Simulation summary

| Formula | Space group | Case | Method | Remark | Result |
|---|---|---|---|---|---|
| gaseous Ge(OH)2 | - | name: dihydroxogermanium | binary-encounter-Bethe (BEB) theory on G0W0 levels//ωB97X-D3(BJ) | this method missed its lab check | maximum of the total ionization cross section σ_ion(E) for electron collisions 7.36 Å² |
| intermediate of the gas-phase ligand exchange YCp3 + Al(CH3)3 → Y(CH3)Cp2 + Al(CH3)2Cp | - | singlet, with both the old and the new bonds | PW6B95-D3(BJ)//ωB97X-D3(BJ) | not checked against measurements | H_rel (298 K, separated reactants as zero) -41.4 kJ/mol |
| β-Si3N4(0001) with NH2 and NH coverages of 6.0 and 6.0 nm⁻² | - | etch step (*N)2(*NH)SiF + HF(g) + MeOH(g) → (*N)2SiF2···*NH2 + CH3OH(g) (HF adding across the Si-N back bond (to *NH), with MeOH as the proton's relay), 1.50 nm² cell | HSE06-D3(BJ)//r2SCAN+rVV10 with a CCSD(T) cluster correction | not checked against measurements | simultaneous adsorption energy of both reactant molecules (below zero when bound) -1.41 eV; overall reaction energy (isolated reactants to isolated products) 0.27 eV; energy of the adsorbed products relative to the separated reactants -0.34 eV; desorption energy of the gas-phase product 0.61 eV |
| entrance-channel complex of the gas-phase Mo(CH3O)2Cl3 + CH3OH → Mo(CH3O)3Cl2 + HCl protolysis | - | doublet | ωB97M-V//ωB97X-D3(BJ) | not checked against measurements | H_rel (298 K, separated reactants as zero) -86.0 kJ/mol |
| gaseous Co(CO)2(NO)(NH3) | - | name: amminedicarbonyl(nitrosyl)cobalt | G0W0@ωB97X-D3(BJ)//ωB97X-D3(BJ) | not checked against measurements; spin-contaminated | binding energy of occupied level 19, counted from the highest, with levels of like energy grouped 19.9 eV; binding energy of occupied level 20, counted from the highest, with levels of like energy grouped 21.6 eV; binding energy of occupied level 21, counted from the highest, with levels of like energy grouped 29.2 eV; binding energy of occupied level 22, counted from the highest, with levels of like energy grouped 33.8 eV; binding energy of occupied level 23, counted from the highest, with levels of like energy grouped 34.7 eV |
| the reaction Si2H6* → 2 SiH3* on Si-terminated TaSi2(10-12) precovered with 11.8 Si per nm² | - | 1.53 nm² cell | harmonic transition-state theory on optB88-vdW//rev-vdW-DF2 | the same calculation in rev-vdW-DF2 missed its lab check on clean surfaces' barriers | base-10 logarithm of the forward reaction rate constant in s⁻¹ at 200 °C 0.1; base-10 logarithm of the forward reaction rate constant in s⁻¹ at 300 °C 2.1; base-10 logarithm of the forward reaction rate constant in s⁻¹ at 400 °C 3.5; common logarithm of the rate constant of the back reaction in s⁻¹ per site, at 300 °C and unit coverages -9.2; log₁₀ of the surface reaction probability per collision from the gas phase at 300 °C -8.7 |
| amorphous In-Ga-Zn-O (In:Ga:Zn = 3:1:1) | - | H atom (neighbours Ga at 1.59 Å (which has 3 O), In at 2.32 Å (5 O); nearest O at 2.34 and 2.69 Å) at an O vacancy holding one H (charge +1; as H on metal; the missing O was bonded to 2 In, 1 Ga and 1 Zn; nearest metals Ga at 1.8 Å, Zn at 2.3 Å, In at 2.6 Å, In at 2.9 Å and In at 3.1 Å) | HSE06 on r2SCAN geometries | such values missed their lab check, which had only other elements; a learned potential made the glass | ²H QCC (C_Q) 0.059 MHz; quadrupole asymmetry parameter η 0.23 |
| monoclinic HfO2(001) between Ti3AlC(001) electrodes | - | Al atom (bonded to 1 O at 1.86 Å and 6 Ti at 2.73 to 3.18 Å; 2.8 Å from the defect's centre; in the electrode's outer plane) at Si on Ti's site (in the electrode's outer plane) in a stack | LAK ΔSCF on r2SCAN geometries | atoms' shifts narrowly missed their lab check; one small model of the interface; atoms move off their sites; the stack's own moments are left out | Al 2p BE (vs. EF, calibrated to one measured line) 73.06 eV |
| reaction Ir(cod)(Cp)* → Ir(cyclo[CCH2CH2CHCHCH2CH2CH])(Cp)* + H* on Ir(100) | - | cod: 1,5-cyclooctadiene | rev-vdW-DF2 | - | C-H bond length in the transition state (breaking bond) 1.61 Å; imaginary frequency of the transition state (magnitude, rigid slab) 945 1/cm; net QTAIM charge on the adsorbate in the transition state 0.24 e; ZPE(TS) − ZPE(reactant state) -0.18 eV |
| wurtzite ZnO | P63mc | Sb on Zn's site, net spin 0 μB at charge +3 and 1 μB at charge +2, in a metastable form at charge +2 | DFT-HSE06 | one charge is never the lowest (negative U); from an extrapolated curve; such barriers missed their lab check, and real ones can be far lower | electron capture barrier Eb (classical, CCD, initial charge state q = +3) 0.00 eV; Marcus-theory energy barrier to electron capture, initial charge +3 0.00 eV; Marcus barrier height for hole trapping at the defect with charge +2 0.28 eV |
| Si(100)-2×1 fully terminated by H–Si–Si–H dimers | - | reaction Si-H* + La(iPrCp)3 → Si-La(iPrCp)2* + iPrCpH (ligand exchange on a hydrogen-ended surface), 1.18 nm² cell | transition-state theory on rev-vdW-DF2//r2SCAN+rVV10 | not checked against measurements; crowded by its periodic images; the products lie above the transition state | common logarithm of the rate coefficient in s⁻¹ for reaction from the adsorbed state at T = 100 °C -1.9; common logarithm of the rate coefficient in s⁻¹ for reaction from the adsorbed state at T = 200 °C 1.2; common logarithm of the rate coefficient in s⁻¹ for reaction from the adsorbed state at T = 300 °C 3.2; common logarithm of the rate coefficient in s⁻¹ for reaction from the adsorbed state at T = 400 °C 4.7 |
| additional zinc atom in the amorphous Zr41Si11N48 matrix | - | relaxed from the largest voids, mean over sites | DFT-r2SCAN | this method missed its lab check; a learned potential made the glass; the glass settled further at some sites; single hops understate the barrier to diffusion | lowest barrier for a single hop 0.95 eV; solution energy at the saddle point of the lowest-barrier hop, relative to bulk Zn 1.55 eV |
| C on Si's site near the interface of nitrided SiO2 on the polar faces of 4H-SiC | - | 1.9 Å into the amorphous SiO2 from interface 2, the C face, (000-1), of 4H-SiC against nitrided SiO2, at a site bonded to 4 O | DFT-HSE06 | one site in one model; its rebonding leaves an atom further out short of a bond; involves a charge that breaks a bond of the interface's own | net magnetic moment (spin only) in charge state -1 1 Bohr magnetons; length of the shortest bond formed by the C atom, with O, charge state -1 1.212 Å; net atomic charge on the C atom from IAO population analysis, charge state -1 0.75 e; maximum on-site spin moment from Hirshfeld partitioning, on C, charge state -1 0.63 Bohr magnetons |
| Ga-Zn-O in the amorphous phase (Ga:Zn at. ratio 5:1) | - | Ga atom (bonded to 4 O; 2.97 Å from the defect) at interstitial H (charge -1; as H on metal; nearest metals Ga at 1.6 Å, Zn at 1.9 Å, Ga at 3.0 Å, Ga at 3.2 Å and Ga at 3.2 Å) | DFT-r2SCAN | such values missed their lab check; a learned potential made the glass; usually not the lowest form at this charge | ⁷¹Ga quadrupole coupling constant (C_Q) -11.6 MHz; quadrupole asymmetry parameter η 0.88 |
| m-phase Hf0.5Zr0.5O2 (P21/c) containing yttrium at 6.25% and phosphorus at 6.25% of all cations | - | stress-free, one quasi-random Hf14Zr14Y2P2O64 cell | DFT-PBEsol | not checked against measurements | energy relative to the polar o-phase (Pca2_1) -52.7 meV per formula unit |
| α-Al2O3 | - | Y-O pair (Y_Al–O_i), charge +1, spin 1/2, about C1 symmetry, nucleus: Al with 6 O at 1.79 to 2.09 Å, 2.71 Å from the atom with the most spin | r2SCAN on HSE06 geometries | the isotropic part lacks core polarization | ²⁷Al isotropic hyperfine coupling constant 1.17 MHz; ²⁷Al anisotropic hyperfine constant b (A∥ = a + 2b) 1.23 MHz |